DFT results

crystal & symmetry & method & remark & theoretical E$_g$ (G0W0, no excitonic correction) [eV] \\
\hline
ZrTmKSe$_4$ & P$\bar{1}$, No. 2 & G₀W₀@r²SCAN, before the exciton & 4f levels left out & 2.55 \\
HfMgRb$_2$O$_2$F$_4$ & P4/mmm, No. 123 & G₀W₀@r²SCAN, before the exciton & - & 6.24 \\
Ba₃AlO₃NHF & #62 & G₀W₀@r²SCAN, before the exciton & - & 5.62 \\
Se$_{16}$O$_{31}$ & P1, No. 1 & G₀W₀@r²SCAN, before the exciton & - & 2.54 \\
Mg$_4$Li$_3$NaSb$_4$O$_{16}$ & C2, No. 5 & G₀W₀@r²SCAN, before the exciton & - & 5.11 \\
C$_4$H$_2$BN & R3m, No. 160 & G₀W₀@r²SCAN, before the exciton & - & 4.83 \\